DFT results

amorphous SiO2 with 4.1 OH groups/nm², C atom (in C6H16N, which has no bond to the surface; bonded to 2 H, N and C; one of 3 alike) of reacted NEt3 (turned into C6H16N (with H from the slab, with no bond to the surface)), adsorbate coverage of 0.69 per nm² by PBEsol ΔSCF on r2SCAN+rVV10 geometries (remark: not checked against measurements; one small patch, and a learned potential made the glass; the surface is metastable, as it has a lower form; other products may be lower) => core-level C 1s binding-energy shift (relative to C bonded to 2 H, N and C in gaseous NEt3) 0.64 eV